Calculated properties

Crystal  Method  Valence-band edge of ZnS above that of Sb₂Te₂Se [eV]  Conduction-band edge of ZnS above that of Sb₂Te₂Se [eV]
cubic zinc sulfide (110)/Sb₂Te₂Se(0001) junction  r2SCAN+rVV10 with HSE06 band edges  -1.81  1.39